- thermal ALD of Ru on Ru(10-11) from Ru(acac)2(CO)2, then Al(CH3)3, doses: 10 Pa for 2 s then 100 Pa for 10 s, with 5 s purges, acac: acetylacetonate: a mean-field microkinetic model on optB88-vdW//rev-vdW-DF2 (worse than guessing on published processes) (remark: this model missed its lab check; the precursor already loosens a ligand as it lands; the model has no sink for the precursor's carbon, so any that stays limits growth; no growth of Ru, with solid Al2O3 favoured; that may be false, as this functional puts deposition too far uphill) net per-cycle Ru growth at 100 °C 0.00 atoms/nm²